We ran PBEsol on a neutral Ge interstitial in MgGeN2 (R3m) (28-atom cell, from the pure elements) and found that its defect formation energy is 3.60 eV.
When V_Si (q = 0) in ZrSiC2 (R3m) (28-atom cell, from the pure elements) is calculated with LAK (remark: doubtful: it includes the strain energy of another functional's geometry), the defect formation energy is 6.47 eV.
We ran PBE on Mg_i (q = 0) in MgZn2S2Se (P3m1) (24-atom cell, from the pure elements) and found that its defect formation energy is 2.00 eV.
We ran PBEsol on V_Se (q = 0) (site 3 of 4) in TaW3Se8 (Pmm2) (24-atom cell, from the pure elements) (remark: doubtful: it includes the strain energy of another functional's geometry) and found that its defect formation energy is 2.62 eV.
We ran r2SCAN on V_Mo (q = 0) in MoPO5 (P4/n) (28-atom cell, from the pure elements) and found that its defect formation energy is 11.05 eV.
When V_Mo (q = 0) (next to 6 Se) in W2Mo2Se7Te (P3m1) (36-atom cell, from the pure elements) is calculated with PBE+D3(BJ), the defect formation energy is 5.41 eV.
We ran LDA on Si_C (q = 0) in 3C-silicon carbide (F-43m) (54-atom cell, Si-rich) and found that its defect formation energy is 3.86 eV.
We ran PBE+D3(BJ) on Te_Pt (q = 0) (next to 3 Pt and 3 Te) in Pt2Te3 (C2/m) (30-atom cell, Pt-rich) and found that its defect formation energy is 1.83 eV.
When a neutral C-on-Si antisite (site 3 of 5) in SnSi5C6 (P3m1) (48-atom cell, from the pure elements) is calculated with PBE, the defect formation energy is 4.21 eV.
We ran MACE-MPA-0 (machine-learned potential) on a neutral Ni-on-Ge antisite (next to 4 Hf, 4 Ni and 1 Pd) in HfPdNi2Ge2 (P4mm) (24-atom cell, from the pure elements) and found that its defect formation energy is 0.64 eV.
When a neutral H interstitial in alpha-LiH2N (I-4) (64-atom cell, from the pure elements) is calculated with BLYP (remark: doubtful: it includes the strain energy of another functional's geometry), the defect formation energy is 2.53 eV.
We ran PBE on V_Se (q = 0) (next to 2 Bi and 1 Sb) in a sheet of BiSbSe3 (20-atom cell, from the pure elements) and found that its defect formation energy is 1.44 eV.
We ran LDA on a neutral Al-on-Zn antisite in ZnAl (R-3m) (50-atom cell, Zn-rich) and found that its defect formation energy is 0.00 eV.
We ran PBE on V_Ge (q = 0) (site 4 of 5) in Ge7Si (C2/m) (32-atom cell, Ge-rich) (remark: doubtful: it includes the strain energy of another functional's geometry) and found that its defect formation energy is 2.11 eV.
We ran MACE-MPA-0 (machine-learned potential) on V_Si (q = 0) (site 3 of 4) in GeSi4C4Sn (Cm) (30-atom cell, from the pure elements) and found that its defect formation energy is -0.83 eV.
When V_Hf (q = 0) in HfTa2ZrSi4 (Pmm2) (32-atom cell, from the pure elements) is calculated with r2SCAN, the defect formation energy is 2.49 eV.